DFT results

At the harmonic transition-state theory on optB88-vdW//rev-vdW-DF2 level, the reaction cyclo[CH2CH2CH2CH2CH2CH]* → cyclo[CH2CH2CH2CH2CHCH]* + H* on Mo(321) (remark: the same calculation in rev-vdW-DF2 missed its lab check on barriers) shows a decadic logarithm of the forward rate coefficient in s⁻¹ at 200 °C of 12.1, a decadic logarithm of the forward rate coefficient in s⁻¹ at 300 °C of 12.3, a decadic logarithm of the forward rate coefficient in s⁻¹ at 400 °C of 12.4 and a log10 of the backward rate constant in site⁻¹ s⁻¹ at 300 °C and unit coverages of 6.9.
According to harmonic transition-state theory on rev-vdW-DF2, the step with initial state cyclo[CCCHCHCHCH]* and final state CCHCHCHCHC* on Ir (111) (remark: this method missed its lab check on barriers) has a decadic logarithm of the forward rate coefficient in s⁻¹ at 200 °C of 3.3, a decadic logarithm of the forward rate coefficient in s⁻¹ at 300 °C of 5.1, a decadic logarithm of the forward rate coefficient in s⁻¹ at 400 °C of 6.3 and a log10 of the reverse rate constant in s⁻¹ at 300 °C of 0.7.
At the harmonic transition-state theory on rev-vdW-DF2 level, cyclo[C(CHCH)CHCHCHCH]* → cyclo[C(CHC)CHCHCHCH]* + H* on Ru(10-11) (remark: this method missed its lab check on barriers) shows a decadic logarithm of the forward rate coefficient in s⁻¹ at 200 °C of 10.0, a decadic logarithm of the forward rate coefficient in s⁻¹ at 300 °C of 10.6, a decadic logarithm of the forward rate coefficient in s⁻¹ at 400 °C of 11.0 and a log10 of the backward rate constant in site⁻¹ s⁻¹ at 300 °C and unit coverages of 6.0.
According to harmonic transition-state theory on rev-vdW-DF2, F atom transfer from adsorbed TaF2 to the Al-terminated Al3Ta(110) surface, leaving TaF* (remark: this method missed its lab check on barriers; DFT didn't follow the whole path) has a decadic logarithm of the forward rate coefficient in s⁻¹ at 200 °C of 5.6, a decadic logarithm of the forward rate coefficient in s⁻¹ at 300 °C of 6.8, a decadic logarithm of the forward rate coefficient in s⁻¹ at 400 °C of 7.7 and a log10 of the backward rate constant in site⁻¹ s⁻¹ at 300 °C and unit coverages of 9.0.